Simulation summary

With RPBE ΔSCF on r2SCAN+rVV10 geometries, we obtain for a C atom (bonded to O and Ru, and to 3 Mo of the surface) of intact adsorbed RuCpEt(CO)2 on Mo(110) with one threefold-site O atom per two top-layer Mo atoms (2×1 periodicity) (surface coverage 0.89 nm⁻²) (remark: not checked against measurements) a core-level C 1s binding-energy shift (relative to C bonded to O and Ru in gaseous RuCpEt(CO)2, after adding the adsorbate-free surface's work function) of -2.31 eV.
With PBEsol ΔSCF on r2SCAN+rVV10 geometries, we obtain for a C atom (in C16H41HfN4; bonded to 3 H and C; 2.5 Å above the adsorbate-free surface's top heavy atom) of reacted Hf(NEt2)4 (turned into C16H41HfN4 (with H from the slab, on O)) on (101)-oriented α-cristobalite SiO$_{2}$ with a single-silanol surface concentration of 4.9 × 10¹⁴ cm⁻² (surface coverage 0.61 nm⁻²) (remark: not checked against measurements; other products may be lower) a core-level C 1s binding-energy shift (relative to C bonded to 3 H and C in gaseous Hf(NEt2)4) of 0.58 eV.